compound	symmetry	system	theory	calculated band-gap energy [eV]
In2BaTe4 (100) surface	I422, #97	slab thickness = 4.2 Å	HISS	2.73
Nb3TaAs2P2 (010) surface	Cm, #8	slab thickness = 8.4 Å	GGA-PBEsol	0.00
Al4PdIr2La	R-3m, #166	-	HISS	0.00
ZnCu4Mg5 (110) surface	P4/mmm, #123	slab thickness = 8.8 Å	WC	0.00
Al3PtNb2 (10-10) surface	P6_3/mmc, #194	slab thickness = 4.5 Å	BEEF-vdW	0.00
Pd2Pt3Ba8 (110) surface	C2/m, #12	slab thickness = 22.9 Å	HSE	0.00
TiWZr2Te8	C2/m, #12	-	rev-vdW-DF2	0.00
ReAcMgO6 (11-20) surface	P312, #149	slab thickness = 10.5 Å	HSE	2.04